First-principles data

| Crystal | System | Theory | Remark | Result |
|---|---|---|---|---|
| the gas-phase reaction SnMe(NH2)3 → Sn(NH2)3 + Me | - | CCSD(T)//PBE0-D3(BJ) | - | BDE at 298 K 276.7 kJ/mol |
| the gas-phase reaction Ti(iPr)(OMe)3 → Ti(OMe)3 + iPr | - | CCSD(T)//PBE0-D3(BJ) | - | BDE at 298 K 221.5 kJ/mol |
| gas-phase reaction Ti(OMe)3(SMe) → Ti(OMe)3 + SMe | - | PBE0-D3(BJ) | not checked against measurements | BDE at 298 K 274.9 kJ/mol; reaction entropy change at 298 K, 1 bar 193 J/(mol K) |
| gas-phase reaction AlCl(NH2)2 → Al(NH2)2 + Cl | - | ωB97M-V//PBE0-D3(BJ) | not checked against measurements | BDE at 298 K 522.1 kJ/mol; Δ_rG (298 K, 1 bar) 482 kJ/mol; Δ_rG (500 K, 1 bar) 454 kJ/mol; Δ_rG (700 K, 1 bar) 426 kJ/mol |
| gas-phase reaction WF5(SH) → WF5 + SH | - | CCSD(T)//PBE0-D3(BJ) | not checked against measurements | BDE at 298 K 229.4 kJ/mol |
| the gas-phase reaction W(nPr)Cl5 → WCl5 + nPr | - | CCSD(T)//PBE0-D3(BJ) | spin-orbit coupling is treated only roughly | BDE at 298 K 109.9 kJ/mol |
| the gas-phase reaction NI2 → NI + I | - | CCSD(T)//PBE0-D3(BJ) | not checked against measurements | BDE at 298 K 124.0 kJ/mol |
| the gas-phase reaction Si(OMe)3(OAc) → Si(OMe)3 + OAc | - | ωB97M(2)//PBE0-D3(BJ) | not checked against measurements | BDE at 298 K 529.7 kJ/mol |
| the gas-phase reaction MoO2Cl2(NH3) → MoO2Cl2 + NH3 | - | ωB97M-V//PBE0-D3(BJ) | this method missed its lab check | BDE at 298 K 66.0 kJ/mol; Δ_rG (298 K, 1 bar) 24 kJ/mol; Δ_rG (500 K, 1 bar) -5 kJ/mol; Δ_rG (700 K, 1 bar) -34 kJ/mol |
| gas-phase reaction Sn(tfac)2 → Sn(tfac) + tfac | tfac: trifluoroacetylacetonato | PBE0-D3(BJ) | not checked against measurements | BDE at 298 K 355.7 kJ/mol; reaction entropy change at 298 K, 1 bar 227 J/(mol K) |
| gas-phase reaction SnH2Br2 → SnHBr2 + H | - | CCSD(T)//PBE0-D3(BJ) | - | BDE at 298 K 299.5 kJ/mol |
| gas-phase reaction BiMe2F → BiMe2 + F | - | ωB97M(2)//PBE0-D3(BJ) | not checked against measurements | BDE at 298 K 420.4 kJ/mol |
| gas-phase reaction B(OH)2 → B(OH) + OH | - | ωB97M-V//PBE0-D3(BJ) | not checked against measurements | BDE at 298 K 399.6 kJ/mol; Δ_rG (298 K, 1 bar) 355 kJ/mol; Δ_rG (500 K, 1 bar) 324 kJ/mol; Δ_rG (700 K, 1 bar) 294 kJ/mol |
| gas-phase reaction SiMe3(tBu) → SiMe3 + tBu | - | r2SCAN-D4//PBE0-D3(BJ) | - | BDE at 298 K 303.7 kJ/mol |
| gas-phase reaction Pb(OtBu)4 → Pb(OtBu)3 + OtBu | - | r2SCAN-D4//PBE0-D3(BJ) | not checked against measurements | BDE at 298 K 167.7 kJ/mol |
| the gas-phase reaction SnF4(NHMe2) → SnF4 + HNMe2 | - | PBE0-D3(BJ) | not checked against measurements | BDE at 298 K 134.5 kJ/mol; reaction entropy change at 298 K, 1 bar 161 J/(mol K) |
| the gas-phase reaction MgPh2 → MgPh + Ph | - | CCSD(T)//PBE0-D3(BJ) | not checked against measurements | BDE at 298 K 306.9 kJ/mol |
| the gas-phase reaction ZrCp2F2 → ZrCp2F + F | - | ωB97M-V//PBE0-D3(BJ) | not checked against measurements | BDE at 298 K 578.2 kJ/mol; Δ_rG (298 K, 1 bar) 532 kJ/mol; Δ_rG (500 K, 1 bar) 501 kJ/mol; Δ_rG (700 K, 1 bar) 470 kJ/mol |
| gas-phase reaction GaMe2(SiH3) → GaMe(SiH3) + Me | - | ωB97M-V//PBE0-D3(BJ) | not checked against measurements | BDE at 298 K 307.6 kJ/mol; Δ_rG (298 K, 1 bar) 264 kJ/mol; Δ_rG (500 K, 1 bar) 233 kJ/mol; Δ_rG (700 K, 1 bar) 202 kJ/mol |
| the gas-phase reaction AsF2 → AsF + F | - | PBE0-D3(BJ) | - | BDE at 298 K 437.2 kJ/mol; reaction entropy change at 298 K, 1 bar 119 J/(mol K) |
| gas-phase reaction PbH4 → PbH3 + H | - | CCSD(T)//PBE0-D3(BJ) | - | BDE at 298 K 281.7 kJ/mol |
| gas-phase reaction BMe(OMe)2 → B(OMe)2 + Me | - | ωB97M(2)//PBE0-D3(BJ) | not checked against measurements | BDE at 298 K 448.4 kJ/mol |
| gas-phase reaction BeCl2 → BeCl + Cl | - | PBE0-D3(BJ) | not checked against measurements | BDE at 298 K 528.5 kJ/mol; reaction entropy change at 298 K, 1 bar 132 J/(mol K) |
| gas-phase reaction Hf(CF3)(NMe2)3 → Hf(NMe2)3 + CF3 | - | ωB97M-V//PBE0-D3(BJ) | not checked against measurements | BDE at 298 K 370.7 kJ/mol; Δ_rG (298 K, 1 bar) 316 kJ/mol; Δ_rG (500 K, 1 bar) 277 kJ/mol; Δ_rG (700 K, 1 bar) 240 kJ/mol |
| the gas-phase reaction WO2Cl2 → WO2Cl + Cl | - | CCSD(T)//PBE0-D3(BJ) | - | BDE at 298 K 439.0 kJ/mol |
| the gas-phase reaction Ru(PhEt)(chd) → Ru(chd) + PhEt | PhEt: ethylbenzene, chd: 1,3-cyclohexadiene | ωB97M(2)//PBE0-D3(BJ) | not checked against measurements; far from the other functionals | BDE at 298 K 363.6 kJ/mol |
| gas-phase reaction HfCl2(OH)2 → HfCl(OH)2 + Cl | - | PBE0-D3(BJ) | not checked against measurements | BDE at 298 K 505.7 kJ/mol; reaction entropy change at 298 K, 1 bar 132 J/(mol K) |
| gas-phase reaction ZrMeCl3 → ZrCl3 + Me | - | ωB97M(2)//PBE0-D3(BJ) | not checked against measurements | BDE at 298 K 293.4 kJ/mol |
| gas-phase reaction SiMe3(NiPr2) → SiMe3 + NiPr2 | - | PBE0-D3(BJ) | not checked against measurements | BDE at 298 K 361.1 kJ/mol; reaction entropy change at 298 K, 1 bar 200 J/(mol K) |
| gas-phase reaction InCl2(NiPr2) → InCl2 + NiPr2 | - | ωB97M(2)//PBE0-D3(BJ) | not checked against measurements | BDE at 298 K 245.3 kJ/mol |
| gas-phase reaction WF3Cl3 → WF2Cl3 + F | - | PBE0-D3(BJ) | - | BDE at 298 K 388.3 kJ/mol; reaction entropy change at 298 K, 1 bar 147 J/(mol K) |
| gas-phase reaction Si(OMe)3(dmae) → Si(OMe)3 + dmae | dmae: 2-dimethylaminoethoxo | ωB97M-V//PBE0-D3(BJ) | not checked against measurements | BDE at 298 K 525.3 kJ/mol; Δ_rG (298 K, 1 bar) 463 kJ/mol; Δ_rG (500 K, 1 bar) 418 kJ/mol; Δ_rG (700 K, 1 bar) 374 kJ/mol |